Computed values

Calculations on the Ga vacancy-H complex in the near-interface region of Al2O3 on (0001) GaN (3.4 Å into the GaN from interface 1, the Ga face, (0001), of GaN against Al2O3) with TASK (remark: one site in one model; the same calculation in HSE06 missed its lab check) yield a (-1/-2) charge transition level above the VBM of GaN of 1.33 eV. Calculations on a Si dangling bond with N_3 back-bonding and an added S, near the Si3N4/GaN interface on the polar faces (GaN(000-1)/a-Si3N4, N face, interface 2, distance 1.0 Å into a-Si3N4) with HISS (remark: one site in one model; a metastable level in HSE06; a lower structure may be missing; the passivant also bonds to other atoms; its rebonding leaves an atom further out short of a bond; involves a charge at which the stack's own anions bond to each other; the same calculation in HSE06 missed its lab check) yield a (+1/0) charge transition level above the VBM of GaN of 3.06 eV. Calculations on an N vacancy near the interface of SiO2 on the polar faces of GaN (0.7 Å into the GaN from interface 2, the N face, (000-1), of GaN against SiO2, at a site bonded to 3 Ga + 1 Si) with TASK (remark: one site in one model; one charge is only metastable; the defect moves or rebonds away from this site; the same calculation in HSE06 missed its lab check) yield a (+2/+1) charge transition level above the VBM of GaN of -0.02 eV, a (+1/0) charge transition level above the VBM of GaN of 4.03 eV and a (+1/-1) charge transition level above the VBM of GaN of 3.25 eV. With HISS, we obtain for the V_O + 2H defect close to the Al2SiO5/GaN(0001) interface (GaN(0001)/a-Al2SiO5, Ga face, interface 1, distance 0.8 Å into a-Al2SiO5) (remark: one site in one model; the passivant doesn't stay bonded at the defect; its depth differs with its charge; the same calculation in HSE06 missed its lab check) a (+4/+2) charge transition level above the VBM of GaN of 1.70 eV.